Ti3Ni3Ga2B in Amm2, +2% biaxial strain in the (001) plane by SevenNet-l3i5 (machine-learned potential) (remark: doubtful: it relaxed to a cell whose proportions differ from the given one's by over 8%) => energy relative to the unstrained cell 5.054 meV/atom, mean in-plane stress, positive in tension 3.017 GPa